First-principles data

| Compound | Space group | Case | Method | Remark | Result |
|---|---|---|---|---|---|
| Zr<sub>2</sub>AuGe<sub>2</sub> | P4/mbm, no. 127 | Sc<sub>Zr</sub>, sublattice concentration 1/12 | PBEsol | - | density of states within about 0.4 eV of the Fermi level 0.399 states/eV per atom |
| Co<sub>4</sub>In<sub>4</sub>Sn<sub>2</sub>BiSb | Pm, no. 6 | - | r2SCAN-L | - | density of states within about 0.4 eV of the Fermi level 0.748 states/eV per atom |
| Sc<sub>4</sub>SnN<sub>2</sub>S | P-6m2, no. 187 | V<sub>N</sub><sup>0</sup>, 32-atom simulation cell | r²SCAN | - | density of states within about 0.4 eV of the Fermi level 0.410 states/eV per atom |
| ZrIrGa<sub>5</sub> | P4/mmm, no. 123 | Hf<sub>Zr</sub>, sublattice concentration 1/4 | HSE06 | - | density of states within about 0.4 eV of the Fermi level 0.301 states/eV per atom |
| Hf2Mo3Si | P63/mmc | neutral Si-on-Hf antisite, 36-atom cell | OFR2 | - | density of states within about 0.4 eV of the Fermi level 0.686 states/eV per atom |
| ZrCu2Sn | P63/mmc | neutral Sn vacancy, 32-atom cell | r²SCAN | - | density of states within about 0.4 eV of the Fermi level 0.270 states/eV per atom |
| BaSrSn2Zn2Sb4 | Cm | - | r²SCAN | - | density of states within about 0.4 eV of the Fermi level 0.123 states/eV per atom; energy of mixing from BaSnZnSb2 and SrSnZnSb2 in the Cmc21 structure 3.541 meV/atom |
| Ca<sub>4</sub>Cu | Cc, no. 9 | Li<sub>Cu</sub>, sublattice concentration 1/6 | optB88-vdW | - | density of states within about 0.4 eV of the Fermi level 0.967 states/eV per atom |
| Ti<sub>2</sub>CGe MAX phase | - | V<sub>C</sub><sup>0</sup>, 32-atom simulation cell | r²SCAN | - | density of states within about 0.4 eV of the Fermi level 0.483 states/eV per atom |
| Sc<sub>2</sub>C | P-3m1, no. 164 | Ge<sub>C</sub>, 25% Ge doping | SG4 | - | density of states within about 0.4 eV of the Fermi level 0.938 states/eV per atom |
| Pt<sub>5</sub>ZnAl<sub>2</sub> | Cmmm, no. 65 | Al<sub>Zn</sub><sup>0</sup>, 32-atom simulation cell | HSE03 | - | density of states within about 0.4 eV of the Fermi level 0.152 states/eV per atom |
| Zr<sub>4</sub>ZnGa | I422, no. 97 | Zn<sub>i</sub><sup>0</sup>, 24-atom simulation cell | r2SCAN+rVV10+SOC | - | density of states within about 0.4 eV of the Fermi level 0.833 states/eV per atom |
| Pd<sub>2</sub>AuSnSb | P3m1, no. 156 | Ga<sub>Sn</sub>, sublattice concentration 1/6 | r2SCAN+rVV10+SOC | - | density of states within about 0.4 eV of the Fermi level 0.362 states/eV per atom |
| Mg4RhPd2Ag | R-3m | neutral Pd vacancy, 32-atom cell | HSE06 | - | density of states within about 0.4 eV of the Fermi level 0.328 states/eV per atom |
| Nb2Ru6B | Fm-3m | - | r2SCAN+SOC | - | density of states within about 0.4 eV of the Fermi level 0.660 states/eV per atom |
| Sc<sub>5</sub>RuAu<sub>4</sub> | P4/mmm, no. 123 | Lu<sub>Sc</sub> (site 1 of 3), 10% Lu doping | r²SCAN | - | density of states within about 0.4 eV of the Fermi level 0.616 states/eV per atom |
| Co<sub>4</sub>Ag<sub>5</sub>Cu<sub>3</sub> | P3m1, no. 156 | Au<sub>Ag</sub> (site 5 of 5), 20% Au doping | LDA | - | density of states within about 0.4 eV of the Fermi level 0.764 states/eV per atom; spin polarisation near the Fermi level -55.76 %; net spin moment of the cell 6.611 μB; largest spin moment on one atom 1.742 μB |
| CaC6 | P63/mmc | neutral Ca interstitial, 42-atom cell | HSE06 | doubtful: the cell, or its vacuum, may be too small for this result | density of states within about 0.4 eV of the Fermi level 0.147 states/eV per atom |
| U<sub>2</sub>RhC<sub>2</sub> | I4/mmm, no. 139 | Si<sub>C</sub>, sublattice concentration 1/10 | PBEsol | - | density of states within about 0.4 eV of the Fermi level 1.680 states/eV per atom; spin polarisation near the Fermi level 38.19 %; net spin moment of the cell 7.996 μB; largest spin moment on one atom 1.168 μB |
| Sc<sub>2</sub>GeTe | R3m, no. 160 | Se<sub>Te</sub>, sublattice concentration 1/7 | HSE06 | - | density of states within about 0.4 eV of the Fermi level 0.162 states/eV per atom |
| W<sub>3</sub>Rh<sub>5</sub> | Amm2, no. 38 | Rh<sub>W</sub><sup>0</sup> (site 3 of 3), 32-atom simulation cell | HSE06 | - | density of states within about 0.4 eV of the Fermi level 0.562 states/eV per atom |
| SnHf<sub>2</sub>MoS<sub>8</sub> | C2/m, no. 12 | - | LAK | - | density of states within about 0.4 eV of the Fermi level 0.379 states/eV per atom |
| In<sub>3</sub>N<sub>2</sub>As | Cm, no. 8 | - | r²SCAN | - | density of states within about 0.4 eV of the Fermi level 0.068 states/eV per atom |
| Ni9Zn2Sb | P4/mmm | As substituting for Sb, 1 in 4 | r2SCAN+rVV10 | - | density of states within about 0.4 eV of the Fermi level 0.745 states/eV per atom; spin polarisation near the Fermi level -46.29 %; net spin moment of the cell 11.91 μB; largest spin moment on one atom 0.538 μB |
| Zr<sub>4</sub>V<sub>2</sub>C<sub>3</sub>N<sub>3</sub> | P3m1, no. 156 | Mn<sub>V</sub> (next to 3 C and 3 N), sublattice concentration 1/6 | r²SCAN | doubtful | density of states within about 0.4 eV of the Fermi level 0.326 states/eV per atom; spin polarisation near the Fermi level 11.81 %; net spin moment of the cell 1.774 μB; largest spin moment on one atom 2.768 μB |
| TiRh4Zn2Al | P4/mmm | neutral Ti vacancy, 32-atom cell | r²SCAN | - | density of states within about 0.4 eV of the Fermi level 0.370 states/eV per atom |
| Nb<sub>9</sub>Mo<sub>7</sub> | Pm-3m, no. 221 | Ta<sub>Nb</sub> (next to 8 Nb), sublattice concentration 1/18 | r²SCAN | - | density of states within about 0.4 eV of the Fermi level 0.751 states/eV per atom |
| LaRhCoAs2 | P4/nmm | Ga substituting for As (5-fold site), 12.5% Ga | HISS | - | density of states within about 0.4 eV of the Fermi level 0.290 states/eV per atom |
| ScZrN | P3m1 | O substituting for N, 1 in 9 | LDA | - | density of states within about 0.4 eV of the Fermi level 0.804 states/eV per atom |
| Zr<sub>5</sub>AlSn<sub>3</sub> | P6<sub>3</sub>/mcm, no. 193 | Sn<sub>i</sub><sup>0</sup>, 36-atom simulation cell | HSE06 | - | density of states within about 0.4 eV of the Fermi level 0.455 states/eV per atom |
| IrRh<sub>3</sub> | I4/mmm, no. 139 | Ru<sub>Rh</sub> (site 1 of 2), sublattice concentration 1/24 | r²SCAN | - | density of states within about 0.4 eV of the Fermi level 1.150 states/eV per atom |
| Ru<sub>2</sub>Ni<sub>2</sub>Cu<sub>3</sub> | R3m, no. 160 | Ag<sub>Ru</sub> (next to 6 Cu and 6 Ru), 25% Ag doping | PBEsol | - | density of states within about 0.4 eV of the Fermi level 0.958 states/eV per atom |